Computed values

| formula | case | method | remark | ΔEIS relative to a lone neutral dangling bond, H₂ gas and a hole at Ev of Si [eV] | E(TS) w.r.t. isolated neutral DB + gas-phase H₂ + hole at E_VBM(Si) [eV] | final-state energy relative to the isolated neutral dangling bond, gas-phase H₂ and a hole at the Si VBM [eV] |
|---|---|---|---|---|---|---|
| a Si dangling bond (backed by two Si and one O) near the interface of HfO2 on Si(001) | 0.6 Å into the Si from interface 2, the lower (001) face of Si against HfO2, total charge +1, reaction: Si-H + H in a bond of the channel → bare Si + H2 | r²SCAN | one path at one site in one model; the same calculation in HSE06 missed its lab check | -0.40 | 0.65 | -0.03 |